Crystal  Space group  System  Functional  Remark  Result
AlCeCu  No. 189  -  PBEsol  -  density of states within about 0.2 eV of the Fermi level 2.522 states/eV per atom; spin polarisation near the Fermi level 53.50 %; largest spin moment on one atom 0.404 μB
N2SbU2  No. 164  point defect Se(Sb), 1 in every 6 substituted  r2SCAN  -  density of states within about 0.4 eV of the Fermi level 0.794 states/eV per atom; spin polarisation near the Fermi level 86.06 %; net spin moment of the cell 19.62 μB; largest spin moment on one atom 1.441 μB
BrCdCl3Na2  No. 38  -  r2SCAN  -  volume 25.7 Å³ per atom
AlGa5N6  No. 6  point defect v(Ga)^0 (site 5 of 5), supercell of 24 atoms  WC  -  net spin moment of the cell 2.969 μB; largest spin moment on one atom 0.619 μB
Mg4Ag5Zn  P4/mmm  -  PBEsol  without LO-TO splitting  top optical phonon 249 cm⁻¹
BiIn  No. 186  (11-20) surface, thickness t = 4.7 Å  HSE06  -  ionization potential 4.89 eV
LaNaO8S2  No. 2  point defect Eu(La), 1 in every 4 substituted  SevenNet-0 (machine-learned potential)  -  substitution energy 2.27 eV
CrB-type ScSi  -  (100) surface, thickness t = 9.9 Å  vdW-DF3-opt2  -  density of states within about 0.2 eV of the Fermi level 0.849 states/eV per atom
BaCa2LaNi  No. 123  point defect v(Ni)^0, relative to the pure elements, supercell of 30 atoms  PET-OMat-S (machine-learned potential)  -  defect formation energy 0.74 eV
O2Si  No. 12  point defect H(O) (site 4 of 8), 1 in every 24 substituted  HSE06  -  lattice constant a 10.40 Å; lattice constant b 15.33 Å; lattice constant c 8.874 Å; mean distance from the doped site to its 2 nearest neighbours 1.747 Å; change in volume per atom 0.383 %
BaCu3O4  No. 65  -  PBEsol  doubtful: the moment doesn't fit the electron count, so bands are partly filled on this k-mesh  density of states within about 0.4 eV of the Fermi level 0.337 states/eV per atom; spin polarisation near the Fermi level 4.13 %; largest spin moment on one atom 0.179 μB
Ca2Pt4CuGe3  P-4m2  neutral Ca vacancy, 30-atom cell, from the pure elements  r2SCAN+SOC  doubtful: it includes the strain energy of another functional's geometry  defect formation energy 3.57 eV
UCo4B  P6/mmm  Hf substituting for U (18-fold site), 1 in 6  PBEsol  doubtful  lattice constant a 4.779 Å; lattice constant c 6.855 Å; mean distance from the doped site to its 18 nearest neighbours 2.773 Å; change in volume per atom -0.765 %
MgScCo4B4  P4/mmm  neutral Sc vacancy, 40-atom cell, from the pure elements  LDA  doubtful: it includes the strain energy of another functional's geometry  defect formation energy 4.92 eV
AlFe3  No. 194  (0001) surface, thickness t = 10.3 Å  r2SCAN  -  net moment 1.90 μB per atom
Al9CaSr2  No. 166  -  r2SCAN  -  density of states within about 0.4 eV of the Fermi level 0.376 states/eV per atom
Hf3S3Se7Ta2  No. 156  point defect F(S) (site 2 of 3), 1 in every 9 substituted  HSE06+D3(BJ)  -  density of states within about 0.4 eV of the Fermi level 0.306 states/eV per atom
FeNNi2Pd  No. 123  point defect Al(Fe), 1 in every 6 substituted  PBEsol+DMFT  -  largest lasting moment of a d shell in the paramagnet 2.588 μB; largest instantaneous moment of a d shell 2.804 μB
B11 TiAu  P4/nmm  Pt substituting for Ti, 1 in 16  LDA  -  density of states within about 0.4 eV of the Fermi level 0.710 states/eV per atom
AgI2Rb  No. 119  (100) surface, thickness t = 9.0 Å  TM  -  electron affinity 2.77 eV
Al4InSr2Zn3  No. 115  point defect v(Zn)^0 (4-fold site), supercell of 30 atoms  HSE12s  -  density of states within about 0.4 eV of the Fermi level 0.310 states/eV per atom
Co2La6N  No. 12  (010) surface, thickness t = 3.8 Å  HSE06  -  work function 2.25 eV
Pt2Sn5  -  thin (10-11)-oriented layer, about 8 Å thick, with lead in place of the outermost tin  r2SCAN  -  theoretical band gap 0.00 eV
AsCsZn  No. 187  -  PBEsol  without LO-TO splitting  top optical phonon 233 cm⁻¹